Simulation summary

crystal  case  functional  length of the newly formed B–N bond in the product [Å]  length of the newly formed H–O bond in the product [Å]
α-cristobalite SiO2(101) with 4.9 single silanols per nm²  reaction O-BH2* + NH3 → O-BH(NH2)* + H2 (co-reactant's ligand exchange; following O-H* + BH3 → O-BH2* + H2; the grafted B is bonded to one O of the surface), 1.63 nm² cell  r2SCAN+rVV10  1.41  0.98